DFT results

PET-OMAD-S (machine-learned potential) run on Hf3Pt3Ge2C in I-4m2, on the lattice of Ti3Pt3Ge2C (remark: without LO-TO splitting) finished: highest optical phonon frequency at Γ = 313 1/cm